Computed values

Compound & Symmetry & Theory & ΔH_f [eV per atom] & observed \\
\hline
Nb₄MgLi₂O₈ & P2/m, #10 & r²SCAN & -2.67 & - \\
MoTa & Imma, #74 & r²SCAN & -0.19 & - \\
Zr₂CBr₂ MXene & - & r²SCAN+D4 & -1.46 & - \\
silicon carbide & Pbca, #61 & HSE06 & -0.22 & SiC (cubic, beta, F-43m): formation enthalpy = -65.3 kJ/mol (298.15 K) \\
Bi₆SeO₁₂ & R-3, #148 & r²SCAN & -1.12 & - \\
AlAg₃Sc₂Lu₂ & P-4m2, #115 & PBEsol & -0.33 & - \\
Li5SrMgBi2Sb & R3m & HSE06+D3 & -0.80 & - \\
Al₃Ni₂Tb & P6/mmm, #191 & r²SCAN & -0.69 & - \\